Simulation summary

We ran vdW-DF-C09 on the (10-10) surface of La3CoAl3Sn2 in P-62m (12.8 Å film) and found that its work function is 2.82 eV.